We ran HSE06 at r2SCAN's lattice on a defect pair of a vanadium atom occupying a silicon lattice site and a native carbon interstitial in 4H-CSi in P6$_3$mc (4H polytype, charge state +1, C_3v symmetry) (remark: the ground state's spin is unsure) and found that its bond length C-C (at the defect) is 1.317 Å.